Computed values

reaction Cu(P(CH3)3)(acac)* → Cu(CH3C(O)CHC(CH2)O)(P(CH3)3)* + H* on Al-terminated θ-CuAl2(001) precovered with 5.5 C2H5 per nm², 1.83 nm² cell, acac: acetylacetonate by RPBE//rev-vdW-DF2 (remark: the surface itself rearranges; the layer rearranges into a higher form than its reference, and a lower one may exist; it binds differently on the clean surface) → transition-state destabilisation relative to the clean surface, both energies referenced to the gas (positive = less stable) 4.69 eV
the reaction Mo(CH2CHCHCH2)3* + O* → Mo(CH2CHCHCH2)2(CH2CHCCH2)* + OH* on Mo(110) precovered with 9.1 O per nm², 1.75 nm² cell by optB88-vdW//rev-vdW-DF2 (remark: the same calculation in rev-vdW-DF2 missed its lab check on clean surfaces' barriers; the clean surface's cell may differ in width) → transition-state destabilisation relative to the clean surface, both energies referenced to the gas (positive = less stable) 3.32 eV